AlMgY [P-62m] by r2SCAN meta-GGA → density 3.27 g/cm^3, energy above the convex hull of competing phases -18 meV/atom, atomization energy per atom 3.51 eV atom⁻¹, density of states at the Fermi energy 0.16 per eV per atom